We ran LDA on ZrSi2C2Sn (space group P3m1) (remark: doubtful: it includes the strain energy of another functional's geometry) and found that its formation energy per atom is 0.07 eV/atom. When HfO2 (space group P3121) (under +1.5% shear between [11-20] and [1-100]) is calculated with GGA-PBEsol (remark: doubtful), the orientationally averaged effective hole mass (harmonic average) is 1.989 mₑ. When Sc2TaVO8 (space group I-4) (biaxially strained by -3% in the (001) plane) is calculated with MACE-MPA-0 (machine-learned potential), the E_strain is 24.43 meV atom⁻¹ and the mean biaxial stress (tension positive) is -11.99 GPa. We ran GGA-PBE on Pb2HfRuO6 (space group P4mm) and found that its net spin moment is 0.18 μB per atom. We ran GLLB-SC on CaCdF4 (space group R-3m) (biaxially strained by +1.5% in the (10-10) plane) (remark: doubtful) and found that its orientationally averaged effective hole mass (harmonic average) is 2.035 mₑ. We ran r²SCAN on CdSiN2 (space group R3m) (biaxially strained by -1% in the (0001) plane) and found that its E_strain is 2.371 meV atom⁻¹ and its mean biaxial stress (tension positive) is -3.040 GPa. When NbW2CN2 (space group Cm) (+0.75% biaxial strain in the (001) plane) is calculated with rev-vdW-DF2, the DOS near EF (about ±0.2 eV) is 0.311 states/eV per atom, the E_strain is 2.654 meV atom⁻¹ and the mean biaxial stress (tension positive) is 5.294 GPa. We ran GGA-PBEsol on Ti6GaAs (space group P-6m2) (biaxially strained by +2% in the (0001) plane) and found that its ε⊥ (normal to the (0001) plane) is -1.374 %. We ran r²SCAN on TaW2Mo2C5 (space group P3m1) (under 3 GPa pressure) and found that its volume is 10.5 Å³/atom. When PtPdGeSi (space group P21/m) (-1% biaxial strain in the (100) plane) is calculated with r²SCAN, the volume is 15.5 Å³/atom. We ran r²SCAN on Cu2ScGaO4 (space group P-3m1) (remark: without LO-TO splitting) and found that its highest phonon wavenumber at q = 0 (without LO–TO splitting) is 753 1/cm. We ran GGA-PBE on CoCuAl (space group Pm) (under 2.5 GPa pressure) and found that its DOS near EF (about ±0.4 eV) is 0.819 states/eV per atom, its degree of spin polarisation around EF is -39.48 % and its largest single-site spin moment (m_max) is 0.998 Bohr magnetons. When Ti2P4Te (space group P-6m2) is calculated with PET-OMAD-S (machine-learned potential), the lowest ω_opt(Γ) (< 0 if imaginary) is -144.7 1/cm. When In2ScGa2AlN6 (space group Cm) (uniaxial strain ε = -0.5% along [001]) is calculated with GGA-PBEsol, the largest N–ligand distance in the first coordination shell is 2.206 Å and the mean transverse normal strain is 0.157 %. We ran GGA-PBE on Ta3Fe3S8 (space group R-3m) and found that its D_calc is 6.432 g/cm3, its nearest-neighbor distance averaged over all atoms is 2.287 Å, its cell parameter a is 6.952 Å, its c lattice constant is 17.89 Å and its ⟨d⟩ from the Ta site to its 6 NNs is 2.487 Å. We ran BLYP on WReS4 (space group P-3m1) (remark: doubtful: it includes the strain energy of another functional's geometry) and found that its formation energy per atom is -0.43 eV/atom. When ZrMoN2 (space group P-6m2) (-0.5% biaxial strain in the (0001) plane) is calculated with LDA, the DOS near EF (about ±0.2 eV) is 0.491 states/eV per atom and the mean Fermi speed is 2.663 10⁵ m/s. When half-Heusler TaFeSb is calculated with SevenNet-l3i5 (machine-learned potential), the formation energy per atom is -0.28 eV/atom. We ran GGA-PBEsol on YNbO4 (space group P-4m2) (under 6 GPa pressure) (remark: doubtful) and found that its electron effective mass is 0.59 mₑ. When hexagonal CsCdBr3 (under +3.6% shear between [11-20] and [1-100]) is calculated with GGA-PBEsol, the lowest ω_opt(Γ) (< 0 if imaginary) is 20.24 1/cm, the relative permittivity εr (electronic contribution, averaged over directions) is 3.570 and the static refractive index n(0) averaged over directions is 1.889. Measurements on unstrained CsCdBr3 (hexagonal, P63/mmc) find a refractive index of 1.76 (at 1000 nm). When a 2D slab of TiS2 (constrained to the TiSe2 lattice) is calculated with PET-MAD-S 1.6 (machine-learned potential), the lowest ω_opt(Γ) (< 0 if imaginary) is 62.24 1/cm. We ran r²SCAN on HfAu2 (space group I4/mmm) and found that its calculated VBM–CBM gap is 0.00 eV. When IrCoNi2Si8 (space group P2/m) is calculated with SevenNet-l3i5 (machine-learned potential), the bulk modulus B is 151 GPa. When RuPtO4 (space group Cmmm) is calculated with GGA-PBEsol, the DOS near EF (about ±0.2 eV) is 0.617 states/eV per atom.